Computed values

low-density non-crystalline InGaZnO4 (mass density 4.75 g/cm³), O atom (bonded to 3 In; 3.19 Å from the defect) at an O vacancy holding one H (charge +1; as H on metal; the missing O was bonded to 2 In and 1 Ga; nearest metals Ga at 1.8 Å, In at 2.3 Å, In at 2.7 Å, Zn at 3.2 Å and In at 3.5 Å) by LAK on r²SCAN geometries (remark: such values missed their lab check; a learned potential made the glass) => ¹⁷O QCC (C_Q) 3.71 MHz
amorphous In-Ga-Zn oxide (In:Ga:Zn = 4:2:3), O atom (bonded to 3 In and 1 Zn; 2.83 Å from the defect) at interstitial H (charge -1; as a hydroxyl; nearest metals Zn at 2.4 Å, In at 2.6 Å, In at 2.6 Å, In at 3.0 Å and In at 3.0 Å) by HSE06 on r²SCAN geometries (remark: such values missed their lab check; a learned potential made the glass; it may ionize in a larger cell; metals trap two of the electrons, and in HSE06 such forms are almost never as stable as charge +1; includes a lasting rearrangement of the glass) => ¹⁷O QCC (C_Q) -4.87 MHz